Simulation summary

Formula; Symmetry; Case; Theory; Remark; Result
bare (0001) surface of θ-TaN ending in an Ta layer; -; ordered monolayer of the amine C10H6F17N (R-NH2 → RNH2*, R = 1H,1H,2H,2H-perfluorodecyl), 3.36 molecules per nm², 1 per cell; rev-vdW-DF2; "this kind of calculation missed its lab check; such tilts were far too large"; tail-group tilt (from surface normal) 32 °
Ta2O5 (amorphous); -; reaction Ta-O + HCl → Ta-Cl + H-O of one molecule with one Ta-O bond, lowest found in a search over such bonds; rev-vdW-DF2 on r2SCAN+rVV10 geometries; "barely checked against measurements; a learned potential made the glass; probably about 0.2 eV too low, to judge by coupled cluster on molecules; the search is unsure in glasses with a metal; the molecule may have easier ways to react; the attacked bond doesn't fully break; a higher saddle may lie on the way"; transition-state energy relative to the gas-phase molecule and pristine glass 0.46 eV
ZnO; -; Na_Zn-Na_Zn, charge -1, spin 1/2, about Cs symmetry, nucleus: Na with 4 O at 2.15 to 2.25 Å, part of the defect, 2.25 Å from the atom with the most spin; r2SCAN on HSE06 geometries; -; "CQ(²³Na) 3.30 MHz; Voronoi spin population of the atom 0.003 electrons"
a-SiO2 (4.1 OH/nm²); -; "etch step (*O)2SiF2 + HF(g) + iPrOH(g) → (*O)SiF3 + *OH + CH3(CH(CH3)(OH))(g) (HF breaking the Si-O back bond, with iPrOH as the proton's relay; once the site has reacted with 1 HF), at the Si that starts bonded to F at 1.57, F at 1.58, O at 1.60 and O at 1.61 Å, whose 1.61 Å bond breaks, 1.45 nm² cell"; RPBE//r2SCAN+rVV10; "not checked against measurements; one patch of a glass that a learned potential made; one site of one small amorphous model; the surface is metastable, as it has a lower form"; total adsorption energy of the two co-adsorbed reactants (negative for exothermic adsorption) -0.42 eV
Cl-covered Si(100)-p(2×1) with all dimers doubly occupied (one Cl per dimer Si); -; "Ti atom (in I3Ti; bonded to 3 I, and to Cl of the surface) of reacted TiI4 (split into ClI3Ti (with Cl from the slab, with no bond to the surface) and I (on Si)), coverage 0.85 per nm²"; PBEsol ΔSCF on r2SCAN+rVV10 geometries; "not checked against measurements; other products may be lower; less sure, as electrons probably drifted into a level that the hole pulls down; less sure for a transition metal in a compound"; core-level Ti 2p3/2 binding-energy shift (relative to Ti bonded to 4 I in gaseous titanium tetraiodide) -0.72 eV
ZnTe; F-43m; Sn on Te's site, charge -2, no free-carrier scattering, 1e20 defects/cm³; PBEsol (partly with r2SCAN force constants) + T-matrix and Boltzmann transport; "the same calculation in r2SCAN missed its lab check on dopants that give free carriers; the defect's scattering is probably a little low; the change in the bonds probably reaches beyond the atoms calculated"; κ_lat at room temperature with the defect modeled as a pure force-constant perturbation 14.8 W/m-K
bare (110) surface of InAs; -; "etch step *In + *AsH2 + HBr(g) → *In-Br + AsH3(g) (HBr turning AsH2 into AsH3; once the site has reacted with 2 HBr), 1.57 nm² cell"; rev-vdW-DF2//r2SCAN+rVV10; "not checked against measurements; a higher saddle may lie on the way; a lower path may exist; the saddle covers only a later part of the step"; "intrinsic activation barrier (referenced to the adsorbed reactants) 0.49 eV; transition state energy ETS referenced to the free reactants -0.05 eV"
Mg/Si co-substituted wurtzite GaN with cation-site fractions of 16.7% Mg and 16.7% Si; -; (0001) film at +2% biaxial strain, one quasi-random Ga32Mg8Si8N48 cell, uniform polarization reversal through the layered hexagonal structure; r²SCAN; "the same calculation in r2SCAN+rVV10 missed its lab check; real films switch at far lower fields"; "homogeneous-switching coercive field from the path's steepest slope, forward 35.7 MV/cm; intrinsic coercive field from the maximum slope of the switching path, backward 36.2 MV/cm"
Si–Cl bond scission by HF2⁻(aq) in the Si(SiH3)3–Cl cluster representing a halogen-etched Si surface; -; 2 further explicit waters, etchant at 1 mol/L, associative path; r2SCAN-D4/SMD//B3LYP-D4; this method missed its lab check; "ΔG(separated reactants → reactant complex) at 25 °C 20.6 kJ mol⁻¹; Gibbs free energy of the intermediate (adduct) relative to the separated reactants at 25 °C -2.5 kJ mol⁻¹; product-complex free energy at 25 °C, referenced to the free reactants -16.8 kJ mol⁻¹"
GaSb; -; Au_i defect; DD-RSH-CAM; -; "nearest-neighbour distance dNN of Au (neighbour: Ga), charge +1 2.59 Å; nearest-neighbour distance dNN of Au (neighbour: Ga), charge 0 2.66 Å; nearest-neighbour distance dNN of Au (neighbour: Ga), charge -1 2.65 Å"
Cu2Al3; #164; C at a vacancy of Cu near Cu on Al's site, replacing one 2d Al atom; LAK + defect scattering theory; "not checked against measurements; may depend on the cell's size"; average residual resistivity per at.% over crystal directions, dilute limit 38.8 μΩ cm per at.%
Cu monomer at an A step (square microfacet) on Au(111); -; -; PBEsol; -; ΔE(terrace → step foot) -0.774 eV
Ru in fcc Rh (at the Σ3 (111)[1-10] coherent twin STGB); -; substituting for Rh, 1.33 solute atoms per nm²; r2SCAN + Landauer transport; "this method missed its lab check on pure metals' clean boundaries; the solute hardly binds there; the solute's site lies off the boundary plane; may not be converged"; "solute-induced increase in specific grain boundary resistance 0.0127 fΩ m²; area-specific resistance 0.0864 fΩ m²; mean electron reflectivity 16.1 %; Landauer–Büttiker conductance per unit area 1.858 ×10¹⁵ S/m²"
ordered Mg0.125Zn0.875Se; #216; Cr_Zn defect, an ordered alloy, on the 4b site with 4 Se neighbours at a mean 2.47 Å, with the pure elements as reservoirs; rev-vdW-DF2 with HSE06 band edges; not checked against measurements; "energy of defect formation with the Fermi level at the gap centre 1.68 eV; energetically most favorable charge state, Fermi level halfway between VBM and CBM 0.00 e"
wurtzite Ga0.67Sc0.33N(0001) film sandwiched between Al-terminated RhAl(001) electrodes under short-circuit conditions; -; 8 cation planes thick, ordered alloy with zigzag chains of the rarer cation, CsCl-type RhAl strained to fit the film, abrupt single-domain model; r2SCAN+rVV10; not checked against measurements; out-of-plane polarization ratio P_mid-film/P_bulk 105 %
bare Re(0001) slab; -; "C atom (in C3H9Si; bonded to 3 H and Si; one of 2 alike) of the adsorbed product of the step SiMe3(NMe2) → SiMe3* + NMe2*, coverage 0.95 per nm²"; PBEsol ΔSCF on r2SCAN+rVV10 geometries; "its lab check passed, but had no case like this; the product may have lower forms"; C 1s core-level binding energy relative to EF (calibrated against one experimental peak) 283.75 eV